Computed values

Crystal  Symmetry  Case  observed  Method  Remark  Result
PbCa3S4  Cmmm  -  -  DD-PBE0  -  computed band gap 3.2 eV
4H-ZnS  -  -  band gap 3.85 eV (4H)  PBEsol  -  computed smallest direct gap 2.122 eV
Pt5Au  P4/mmm  -  -  PBEsol  -  energy of formation 0.0 eV/atom
MoRu6Co3  P3m1  +1% biaxial strain in the (10-10) plane  -  HSE06  -  density of states within about 0.2 eV of the Fermi level 0.534 states/eV per atom; spin polarisation near the Fermi level 4.16 %; largest spin moment on one atom 2.289 μB
Cu5Zn4In  P4/mmm  +1.6% uniaxial strain along [110]  -  PBEsol  doubtful  energy relative to the unstrained cell 1.118 meV/atom
CaMn2As2  P-3m1  -  -  PET-OMat-S (machine-learned potential)  not the ground state  volume 19 Å³/atom
GaBPAs  R3m  -  -  M06-SX  -  computed band gap 0.7 eV
Cu2CdSiTe4  Aem2  -  -  PET-MAD-S 1.6 (machine-learned potential)  -  energy of formation -0.2 eV/atom
TiPdSi  P63mc  -  -  r2SCAN  -  computed band gap 0.0 eV
Au2Ag2Ga  P4/mbm  -3% uniaxial strain along [110]  -  r2SCAN  doubtful  energy relative to the unstrained cell 3.926 meV/atom
Re4Mn9Co  P63/mmc  -  -  PBE  -  largest spin moment on one atom 3.010 μB
Ga5PAs4  Imm2  -  -  r2SCAN  -  energy of formation -0.5 eV/atom
Ca3Hg  Cmcm  -  -  r2SCAN  -  volume 35 Å³/atom
CsKAu2Cl8  C2  +3% shear strain between [010] and [001]  -  r2SCAN  -  computed smallest direct gap 2.189 eV
C26H18N4Ni  Cmc21  at 1 GPa  -  revPBE0  doubtful: the k-mesh, or the interpolation on it, may be too coarse  computed band gap 2.7 eV
HP1-SiS2  -  +1.2% shear strain between [010] and [100]  -  HSE06+D3  -  mean distance to the nearest neighbour 2.123 Å; shortest distance from Si to its first shell of neighbours 2.121 Å; longest distance from Si to its first shell of neighbours 2.132 Å
K2PtBr6  P4/mnc  +2.25% biaxial strain in the (001) plane, other dimensions held  -  PBEsol  -  energy relative to the unstrained cell 2.182 meV/atom; mean in-plane stress, positive in tension 0.563 GPa
Ta2WTiSe8  P-6m2  -  -  HSE06+D3(BJ)  -  computed band gap 0.0 eV
AuCu5  Pmmn  +1.5% uniaxial strain along [001]  -  TM  -  density of states within about 0.4 eV of the Fermi level 0.304 states/eV per atom
MoW3Rh8  Cm  Cm order  -  HSE06  -  computed band gap 0.0 eV
PdPtNi2Si4  P1  P1 order with 33% unlike pairs  -  r2SCAN  -  density of states within about 0.4 eV of the Fermi level 0.293 states/eV per atom; energy relative to the Pm order -1.612 meV/atom
TiAg  Pm-3m  on the lattice of TiRu  -  AM05  doubtful  net moment 0.2 μB/atom
α-AgGaO2  R-3m  +1.6% uniaxial strain along [0001], other dimensions held  -  PBEsol  -  mean electron mass 0.31 m_e
Sc6AsN5  P31m  +1% biaxial strain in the (0001) plane  -  HSE06  -  volume 16 Å³/atom